HSE06 run on O vacancy near the amorphous Al₂O₃/amorphous InGa₃Zn₂O₈ interface, z = 1.6 Å into a-InGa₃Zn₂O₈ (z = 0 at interface 2), bonding neighbors: 1 Ga, 2 Zn (remark: one site in one model; one charge is only metastable; the glass itself may hold the carrier; includes a wider rearrangement of the stack; a lower structure may be missing; this method missed its lab check) finished: (+2/0) charge transition level above the a-InGa₃Zn₂O₈ VBM = 3.58 eV, (+2/0) charge transition level below the CBM of amorphous InGa₃Zn₂O₈ = -0.72 eV, (+2/0) charge transition level above the a-Al₂O₃ VBM = 3.20 eV, (+2/0) charge transition level below the CBM of amorphous Al₂O₃ = 2.24 eV
TASK run on N_O with added H near the a-HfO₂/a-InGa₃Zn₂O₈ interface, in the amorphous InGa₃Zn₂O₈, 6.4 Å away from interface 1 (remark: one site in one model; a metastable level in HSE06; the passivant doesn't stay bonded at the defect; includes a wider rearrangement of the stack; its depth differs with its charge; the same calculation in HSE06 missed its lab check) finished: (+2/+1) charge transition level above the a-InGa₃Zn₂O₈ VBM = 0.01 eV